Formula, Symmetry, Case, Theory, Result
HfCoGe2, P4/nmm, +3% biaxial strain in the (110) plane, PET-OMat-S (machine-learned potential), strain energy 22.73 meV atom⁻¹; mean in-plane stress σ∥ (positive = tensile) 7.273 GPa
PtS, #84, +1.5% biaxial strain in the (001) plane, DFT (PBEsol), strain energy 5.726 meV atom⁻¹; mean in-plane stress σ∥ (positive = tensile) 3.582 GPa
InB₄NAs₄, #160, -2.4% biaxial strain in the (10-10) plane, vdW-DF2, strain energy 15.54 meV atom⁻¹; mean in-plane stress σ∥ (positive = tensile) -7.002 GPa
Cu₂Sc₂Ba₃O₅S₂, #139, -0.75% uniaxial strain along [001], MACE-MPA-0 (machine-learned potential), strain energy 0.206 meV atom⁻¹; stress along the uniaxial loading direction (positive for tension) -0.518 GPa
cubic BAs, F-43m, -0.8% uniaxial strain along [110], GFN1-xTB (tight binding), strain energy 0.835 meV atom⁻¹; stress along the uniaxial loading direction (positive for tension) -2.583 GPa
Cs2KZrOH5, I4mm, -0.5% uniaxial strain along [100], MACE-MPA-0 (machine-learned potential), strain energy 0.047 meV atom⁻¹; stress along the uniaxial loading direction (positive for tension) -0.143 GPa
Al₂B₃N₅, #160, -1.5% biaxial strain in the (0001) plane, DFT (LDA), strain energy 7.727 meV atom⁻¹; mean in-plane stress σ∥ (positive = tensile) -10.95 GPa
Al₂GaP₃, #44, -1% uniaxial strain along [100], DFT (PBEsol), strain energy 0.857 meV atom⁻¹; stress along the uniaxial loading direction (positive for tension) -1.309 GPa